Computed values

| crystal | space group | case | theory | remark | result |
|---|---|---|---|---|---|
| AlBiS3 | P2_1/c, #14 | (1 0 -2) facet, S termination above Bi | r2SCAN+rVV10 | - | computed energy gap at the surface 2.35 eV |
| o-silicon phosphide | - | S(P), 4a site at (0, 0.0, 0.64) | r2SCAN+rVV10 with HSE06 band edges | - | (+/-) CTL above the VBM 1.52 eV; (+/-) CTL below the CBM 0.35 eV |
| scandium(III) selenide | R-3m, #166 | - | r2SCAN+rVV10 | - | exfoliation energy per unit area 11.6 meV Å⁻²; exfoliation energy per atom 30 meV per atom; exfoliation energy from a more stable stacking 17.7 meV Å⁻²; monolayer ionization energy 6.68 eV |
| CrSb(PO4)2 | P21/m | (10-1) surface, ending in O over 2 O, from the bulk band edges | r2SCAN+U | - | E_vac − E_CBM 4.5 eV |
| DyLiSn | P6_3mc, #186 | (0001) facet, a half layer of Dy termination above Li | DFT (r2SCAN) | - | electron work function 2.3 eV |
| Ca4Nb2O9 | P2_1/c, #14 | Sm(Ca), Wyckoff position 4e at (0.29, 0.5, 0.77) | hybrid DFT (HSE06) | further charges may be stable; 4f levels left out | (+/0) CTL above the VBM 4.54 eV; (+/0) CTL below the CBM 0.40 eV |
| Na3BiO(OH)4·2H2O | P-1, #2 | - | r2SCAN+rVV10 | - | monolayer ionization energy 5.37 eV; single-layer electron affinity 1.15 eV; monolayer thickness between outermost atomic centers 8.47 Å; bulk layer spacing d 8.01 Å; closest interlayer contact distance 1.58 Å |
| O4S3Sc4 | Amm2, #38 | (1 0 0) facet, a half layer of ScO termination above S, from the bulk band edges | hybrid DFT (HSE06) | - | E_vac − E_CBM 3.2 eV |
| tetragonal germanium dioxide | - | (V(Ge)–V(O)) defect complex | hybrid DFT (HSE06) | v_Ge–v_O can rearrange into a lower defect; v_Ge can rearrange into a lower defect | binding energy of the complex (EF = Ev + Eg/2, positive if bound) 4.37 eV |
| ferroelectric LiNbO3 | R3c | Hf on Li's site | r2SCAN with HSE06 band edges | further charges may be stable | number of unpaired electrons per defect of charge +3 0.00; number of unpaired electrons per defect of charge +2 1 |
| GeRhTe | Pbca, #61 | N(Te) | hybrid DFT (HSE06) | - | (0/-) CTL above the VBM 0.14 eV; (0/-) CTL below the CBM 0.52 eV |
| V0.5Cr0.5Si2 | P6_222, #180 | random solid solution | DFT (r2SCAN) | - | heat of mixing 11.6 meV per atom; symmetric Margules parameter W 0.140 eV per shared site; net spin magnetization 0.08 μB/atom; density 4.94 g/cm^3; relative volume deviation from Vegard's law 0.2 % |
| B10Ba2O17 | P-1, #2 | V(B)^×, under B-rich conditions, 2i site with fractional coordinates 0.25, 0.11, 0.7 | DFT (r2SCAN) | - | defect formation energy 9.4 eV |
| hexagonal lanthanum oxide | - | (F(O)–V(La)) defect complex | PBE0 | the host may rearrange around F_O–v_La(0); F_O–v_La can rearrange into a lower defect | (0/2-) CTL above the VBM 1.80 eV |
| orthorhombic O5TiY2 | Pnma, #62 | V(Y), multiplicity 4, Wyckoff letter c, fractional position 0.14, 0.25, 0.56 | r2SCAN with HSE06 band edges | - | full width at half maximum of the emission band at 300 K for electron capture at charge -2 0.65 eV |
| Mg2S4Sn | Pnma, #62 | Mg(Sn) | hybrid DFT (HSE06) | - | (2+/0) CTL above the VBM 1.13 eV; (2+/0) CTL below the CBM 2.11 eV; (0/2-) CTL above the VBM 1.28 eV; (0/2-) CTL below the CBM 1.97 eV |
| C19H20O | Cmc2_1, #36 | V(H), 8b position, fractional coordinates 0.09, 0.03, 0.13 | r2SCAN+rVV10 with HSE06 band edges | - | zero-phonon line energy E_ZPL for capture of an electron by the defect with charge +1 3.31 eV; E_rel (e⁻ capture at q = +1) 0.46 eV; ⟨ħω⟩ (e⁻ capture, initial q = +1) 117 meV; classical activation energy for non-radiative electron capture by a centre of charge +1 4.47 eV; vertical emission energy for radiative electron capture by the +1 state 2.86 eV; full width at half maximum of the emission band at 300 K for electron capture at charge +1 0.55 eV |
| brownmillerite-type In2O5Sr2 | - | (0 1 0) facet, a half layer of O termination above O | DFT (r2SCAN) | - | γ_surf 1.2 J/m² |
| CN4Si2 | Aea2, #41 | Ti(i) | DD-RSH-CAM | - | photoluminescence linewidth at 300 K for recombination of a valence-band hole with the defect in charge state +1 1.01 eV |
| As1.267Sb0.733Te3 | R-3m | random alloy | r2SCAN+rVV10 | - | E_f 0.0 eV atom⁻¹ |
| dichromium carbide | Pbcn, #60 | (0 2 3) facet, Cr2C termination above Cr2C | DFT (r2SCAN) | - | Cr magnetic moment (topmost sites, within atomic spheres) 2.58 Bohr magnetons |
| AgK2O9Sb3 | Pn-3, #201 | W(Sb) | r2SCAN with HSE06 band edges | further charges may be stable | photoluminescence linewidth at 300 K for recombination of a valence-band hole with the defect in charge state 0 0.61 eV |
| GaAg₂BO₄ | I4̄, tetragonal | Ho substitutional on Ag, Wyckoff 2a, (x, y, z) = (0, 0, 0), μi fixed by the compound's decomposition products | r2SCAN with HSE06 band edges | further charges may be stable | formation energy with the Fermi level at midgap 1.71 eV |
| cobalt diarsenide | P2_1/c, #14 | (0 0 1) facet, As termination above As and Co, from the bulk band edges | hybrid DFT (HSE06) | - | valence band maximum below the vacuum level 5.1 eV |